Simulation summary

PBEsol ΔSCF on HSE06+D3(BJ) geometries predicts that a Hf atom (bonded to 5 O at 1.99 to 2.18 Å and 1 Hf at 3.56 Å; 2.0 Å from the defect's centre; 5.1 Å into the amorphous HfO2 from the interface) at an O vacancy (charge +1; spin moment 1 μB; 3.2 Å into the amorphous HfO2 from the interface) in a stack of 1L WS₂ covered by amorphous HfO₂ (remark: atoms' shifts narrowly missed their lab check; one small model of the interface; the frozen core made Hf's shifts 21% too large in test molecules) has a contribution of initial-state effects to the hafnium 4f XPS shift compared with the same atom without the defect of 0.49 eV and a final-state relaxation contribution to the Hf 4f BE shift vs. the same atom with no defect of -0.28 eV.